{"compound": "amorphous Al2O3 between W(110) electrodes", "system": "W atom (bonded to 2 O at 2.18 to 2.45 Å and 8 W at 2.72 to 3.19 Å; in the electrode's outer plane) in a stack", "method": "r2SCAN ΔSCF", "remark": "atoms' shifts narrowly missed their lab check; one small model of the interface; the stack has a lower, rebuilt form", "W 4f7/2 BE (vs. EF, calibrated to one measured line) [eV]": 31.35, "ΔEB(W 4f) relative to the mean line inside the electrode [eV]": 0.25}
{"compound": "hydroxylated (1̄11) surface of monoclinic HfO₂ with 2.3 terminal OH/nm² and 2.3 bridging OH/nm²", "system": "band of the C-C stretch of CH3 bonded to C (2 modes per cell) at the reacting site after the step O-H* + AlEt3 → O-AlEt2* + C2H6, A_cell = 1.3 nm²", "method": "r2SCAN+rVV10", "remark": "such values missed their lab check in r2SCAN+rVV10; the product may have lower forms", "harmonic frequency ω of the band's lowest-frequency mode [cm-1]": 1000, "harmonic frequency ω of the band's highest-frequency mode [cm-1]": 1008}
{"compound": "Al₂La", "space_group": "Fd3̄m", "system": "vacancies created by randomly removing Al atoms, 5.9 defects per 100 lattice sites, i.e. 9% of the Al sublattice, static lattice, directionally averaged", "method": "LDA + Kubo-Greenwood on PBEsol geometries", "ρ0 [micro-ohm cm]": 95.1, "ratio of residual resistivity ρ0 to defect content [μΩ cm per % of sites]": 16}
{"compound": "amorphous multicomponent oxide with In, Ga and Zn cations in a mole ratio of 2:3:1", "system": "In atom (with a share of the trapped electrons; neighbours O at 2.05, 2.13 and 2.18 Å; nearest metal Ga at 2.58 Å; 2.48 Å from the defect) at an O vacancy holding one H (charge -1; as H on metal; the missing O was bonded to 3 In; nearest metals In at 1.8 Å, In at 2.3 Å, In at 2.5 Å, Zn at 2.9 Å and Ga at 3.0 Å)", "method": "LAK on r2SCAN geometries", "remark": "such values missed their lab check, which had only other elements; a learned potential made the glass; metals trap two of the electrons, and in HSE06 such forms are almost never as stable as charge +1", "¹¹⁵In NQCC (C_Q) [MHz]": -367, "η (EFG)": 0.46}
{"compound": "atomic I adsorbed on Ru(0001) precovered with 4.9 I per nm²", "system": "1.02 nm² cell", "method": "optB88-vdW//rev-vdW-DF2", "remark": "the same calculation in rev-vdW-DF2 missed its lab check on clean surfaces", "adsorbate binding energy (negative = attractive) [eV]": -2.63, "adsorption energy difference from the bare surface (positive if weaker) [eV]": 0.98}
{"compound": "SiH₄* → SiH₃* + H* on I-precovered, Si-terminated NbSi₂(101̄2) (5.2 I/nm²)", "system": "lateral cell area: 1.53 nm²", "method": "RPBE//rev-vdW-DF2", "remark": "the layer rearranges into a higher form than its reference, and a lower one may exist; an adsorbed state may be short-lived; the surface itself rearranges", "Ea,rev (from separately adsorbed products) [eV]": 0.82}
{"compound": "SiH3OC(CH3)(CHC(CH3)(O)) adsorbed on Ni/Si-terminated NiSi(010) (axes b < a < c)", "method": "RPBE//rev-vdW-DF2", "remark": "the same calculation in rev-vdW-DF2 missed its lab check on binding energies; a lower, chelated state may have been missed", "adsorption free energy in the harmonic approximation at 200 °C and 10 Pa [eV]": 0.60, "adsorption free energy in the harmonic approximation at 300 °C and 10 Pa [eV]": 0.96, "adsorption free energy in the harmonic approximation at 400 °C and 10 Pa [eV]": 1.31}
{"compound": "Al(CH3)2(Cp)* → Al(CH3)(Cp)* + CH₃* on the Al/Ni-terminated NiAl(110) surface", "method": "optB88-vdW//rev-vdW-DF2", "remark": "the same calculation in rev-vdW-DF2 missed its lab check; an adsorbate's ring lies on the surface, and has nearly left its metal", "activation energy (Ea) relative to the adsorbed reactant state [eV]": 0.16}
{"compound": "a-In-Zn-O (cation ratio In:Zn = 2:1)", "system": "In atom (neighbours O at 2.01, 2.10, 2.11 and 2.13 Å; nearest metal In at 3.19 Å; 2.47 Å from the defect) at an O vacancy (charge +2; the missing O was bonded to 4 In; nearest metals In at 2.3 Å, In at 2.4 Å, In at 2.5 Å, In at 2.8 Å and Zn at 3.4 Å)", "method": "r2SCAN ΔSCF", "remark": "not checked against measurements; a learned potential made the glass; without the cell's charged background, about 0.2 eV higher per unit of positive charge", "In 3d XPS binding energy shift vs. the mean over In atoms in the defect-free film [eV]": 0.68}
{"compound": "rutile SnO₂", "space_group": "P4₂/mnm", "system": "tantalum-on-tin substitution neighboring a missing tin atom, charge -2, spin 1/2, about C1 symmetry, nucleus: Sn with 6 O at 2.05 to 2.08 Å, 3.98 Å from the atom with the most spin", "method": "DD-PBE0 on HSE06 geometries", "Voronoi atomic spin population ρ [electrons]": 0.000}
{"compound": "V₂AlC", "space_group": "P6₃/mmc", "system": "vacancy-mediated lanthanum diffusion, replacing aluminum, with an aluminum-site vacancy as its partner", "method": "PBEsol on r2SCAN geometries", "remark": "not checked against measurements; may not be converged with the cell's size", "Eb(solute–vacancy), with Eb > 0 for attraction [eV]": 1.36}
{"compound": "α-Ga₂O₃ (R-3c) with Nb at 3.12% of the Ga positions and a dopant density of 1.3 × 10²¹ /cm³", "system": "regularly spaced neutral dopants, constrained to the pristine r2SCAN cell, no SO coupling", "method": "TASK on r2SCAN geometries", "remark": "not checked against measurements", "total magnetization per dopant atom [μ_B]": 2, "local spin moment m_Nb [μ_B]": 1.58, "magnetic moment on the atoms neighboring Nb [μ_B]": -0.04}
{"compound": "2H-MoTe2 (P63/mmc) with F on 2.08% of the Te sites (5.4×10²⁰ cm⁻³)", "system": "bulk layered crystal, periodic array of neutral dopants, at the undoped r2SCAN+rVV10 lattice, site symmetry m, no spin-orbit coupling", "method": "TASK on r2SCAN+rVV10 geometries", "remark": "not checked against measurements; another form is close in energy, and other methods may prefer it", "computed VBM-referenced mean energy of the in-gap impurity band (IB) for majority spin [eV]": 0.26, "computed lower edge of the majority-spin in-gap impurity band relative to the VBM [eV]": 0.25, "computed in-gap IB maximum, E_max − Ev (majority spin) [eV]": 0.29, "occupied fraction of the impurity-derived majority-spin gap states [%]": 100, "weight of the majority-spin in-gap impurity states on the F site [%]": 4, "total projected weight on F's neighbors of the in-gap impurity states in the majority spin channel [%]": 53}
{"compound": "dangling orbital on arsenic back-bonded to two Ga atoms close to where Al₂O₃ meets the As-terminated (001) face of GaAs", "system": "0.7 Å into the GaAs from interface 1, the upper As-terminated (001) face of GaAs against Al2O3, total charge 0, reaction: As-H → bare As + H on a nearby anion", "method": "HISS", "remark": "one path at one site in one model; the atom ends bonded to another, not bare; not checked against measurements", "reverse reaction barrier [eV]": 0.38, "energy of reaction (final minus initial state) [eV]": 1.16}
{"compound": "clean Cu(100)", "system": "F atom (bonded to 2 Cu of the surface; one of 2 alike) of reacted XeF2 (split into Xe (on Cu) and 2 × F (on Cu)), adsorbed at an areal density of 0.99/nm²", "method": "PBEsol ΔSCF on r2SCAN+rVV10 geometries", "remark": "its lab check passed, but had no case like this; other products may be lower", "F 1s core-level binding energy relative to EF (calibrated against one experimental peak) [eV]": 682.94}
{"compound": "the reaction HiPr-amd* → iPr-amd* + H* on Al-terminated Ni2Al3(10-11)", "system": "HiPr-amd: N,N'-diisopropylacetamidine, iPr-amd: N,N'-diisopropylacetamidinate", "method": "RPBE//rev-vdW-DF2", "remark": "not checked against measurements", "reaction energy with each species adsorbed separately [eV]": -0.95}